Calculations on AuBi2NiSn6 (C2, No. 5) with optB86b-vdW (remark: doubtful: it includes the strain energy of another functional's geometry) yield a formation energy of -0.09 eV atom⁻¹.
Calculations on O4SiSn (Cmmm, No. 65) with rev-vdW-DF2 (remark: doubtful: it includes the strain energy of another functional's geometry) yield a formation energy of -2.21 eV atom⁻¹.
Calculations on O3S5Zr4 (Pm, No. 6) with DFT (PBEsol) yield a formation energy of -2.16 eV atom⁻¹.
With r2SCAN+D3(BJ), we obtain for Hf3ZrTe5Se3 (Cm) a formation energy of -1.20 eV atom⁻¹.
When YAlO3 (perovskite, Pnma) is measured, the formation enthalpy is -1813.4 kJ/mol (298 K). Calculations on yttrium orthoaluminate (YAlO3) (R32, No. 155) with DFT (r2SCAN) yield a formation energy of -3.43 eV atom⁻¹.
Calculations on Mg2O6SnTi (R3, No. 146) with DFT (PBE) (remark: doubtful: it includes the strain energy of another functional's geometry) yield a formation energy of -2.51 eV atom⁻¹.
Calculations on Cu4GeO8Si (I-4m2, No. 119) with SevenNet-0 (machine-learned potential) yield a formation energy of -1.21 eV atom⁻¹.
Calculations on Cd2GeO6Si (R-3, No. 148) with MACE-MPA-0 (machine-learned potential) yield a formation energy of -1.73 eV atom⁻¹.
With PET-MAD-S 1.6 (machine-learned potential), we obtain for Hf4S5Se2Te (Cm, No. 8) a formation energy of -1.65 eV atom⁻¹.
Calculations on baddeleyite-type NNbO with SevenNet-l3i5 (machine-learned potential) yield a formation energy of -1.65 eV atom⁻¹.
Calculations on ClIIn2 (C2/m, No. 12) with PET-OMat-S (machine-learned potential) yield a formation energy of -0.78 eV atom⁻¹.
With DFT (PBEsol), we obtain for Cu3S3SeTa (R3m, No. 160) a formation energy of -0.60 eV atom⁻¹.
With DFT-LDA, we obtain for HfZrNbN3 (P3m1) (remark: doubtful: it includes the strain energy of another functional's geometry) a formation energy of -2.15 eV atom⁻¹.
Calculations on Al3In3P5As (P1) with DFT (r2SCAN) (remark: doubtful: it includes the strain energy of another functional's geometry) yield a formation energy of -0.53 eV atom⁻¹.
With BLYP, we obtain for tin monophosphide (SnP) (P-3m1, No. 164) (remark: doubtful: it includes the strain energy of another functional's geometry) a formation energy of 0.04 eV atom⁻¹.
With PET-OMat-S+D3(BJ) (machine-learned potential), we obtain for Se5Te7 (P1, No. 1) a formation energy of 0.00 eV atom⁻¹.
When InS (Pnnm) is measured, the formation enthalpy is -138.1 kJ/mol, or -0.7157 eV/atom (298.15 K). Calculations on InS (R3m) with revPBE+D3(BJ) (remark: doubtful: it includes the strain energy of another functional's geometry) yield a formation energy of -0.64 eV atom⁻¹.
With PET-OMAD-S+D3(BJ) (machine-learned potential), we obtain for a sheet of InSe (R3m) (1 layer) a formation energy of -0.32 eV atom⁻¹.
With r2SCAN+SOC, we obtain for KYF4 (R-3m) a formation energy of -4.00 eV atom⁻¹.
Calculations on As3Ga2In (Imm2, No. 44) with PET-MAD-S 1.6 (machine-learned potential) yield a formation energy of -0.41 eV atom⁻¹.
Calculations on CdGeMgO6Sn (R3, No. 146) with RPBE yield a formation energy of -1.59 eV atom⁻¹.
Calculations on GeHf2O8Si (P-1, No. 2) with PW91 (remark: doubtful: it includes the strain energy of another functional's geometry) yield a formation energy of -2.81 eV atom⁻¹.
Experiment gives HfO2 (phase not stated) a formation enthalpy of -1140 kJ/mol, or -3.93 eV/atom (293 K). With DFT (PBEsol), we obtain for t-hafnium oxide (remark: doubtful: it includes the strain energy of another functional's geometry) a formation energy of -3.62 eV atom⁻¹.
Calculations on a sheet of WMoTe4 (Cm) (1 layer) with r2SCAN+D3(BJ) yield a formation energy of -0.09 eV atom⁻¹.
Calculations on MgCdIn3AlO8 (R3m) with DFT (PBEsol) yield a formation energy of -1.97 eV atom⁻¹.
Calculations on C3Si12Sn (I-4m2, No. 119) with DFT (PBE) (remark: doubtful: it includes the strain energy of another functional's geometry) yield a formation energy of 0.36 eV atom⁻¹.
Measurements on HfSi (Pnma) find a formation enthalpy of -142 kJ/mol, or -0.737 eV/atom (298 K). Calculations on hafnium monosilicide (HfSi) (P63/mmc, No. 194) with DFT (PBEsol) (remark: doubtful: it includes the strain energy of another functional's geometry) yield a formation energy of -0.46 eV atom⁻¹.
Calculations on a two-dimensional crystal of HfPtSSe3 (Cm, No. 8) (1L) with DFT (r2SCAN) (remark: doubtful: it includes the strain energy of another functional's geometry) yield a formation energy of -0.97 eV atom⁻¹.
Calculations on AlMo2N4W (Cm, No. 8) with r2SCAN+SOC (remark: doubtful: it includes the strain energy of another functional's geometry) yield a formation energy of -0.48 eV atom⁻¹.
Calculations on BiSbBr6 (C2) with PET-MAD-S 1.6+D3(BJ) (machine-learned potential) yield a formation energy of -0.95 eV atom⁻¹.
With DFT (PBE), we obtain for GaInO3 (R-3, No. 148) (remark: doubtful: it includes the strain energy of another functional's geometry) a formation energy of -1.60 eV atom⁻¹.
With MACE-MPA-0+D3(BJ) (machine-learned potential), we obtain for a sheet of Sn4MgCd3O8 a formation energy of -1.22 eV atom⁻¹.